At the AM05+U level, Hf3TiO8 [Cmmm] (remark: doubtful) shows a harmonic mean of the directional hole effective masses of 0.669 m_e.